r2SCAN+rVV10 run on low-cristobalite SiO2(101) (single-silanol coverage: 4.9 nm⁻²), band of the antisymmetric N-C stretch of CH3 bonded to N (mixed with the rock of CH3 bonded to N; the 3rd highest in wavenumber of 3 such; one mode per cell) at the reacting site after the step Hf-O-H* + SiH(NMe2)3 → Hf-O-SiH(NMe2)2* + HNMe2 (earlier: HfCl4 binds at O-H and loses Cl as HCl, then H2O replaces the grafted group's Cl with OH, releasing HCl (three times)), 1.6 nm² surface cell (remark: not checked against measurements; the product may have lower forms) finished: surface-normal component of the infrared intensity per cell = 20 km/mol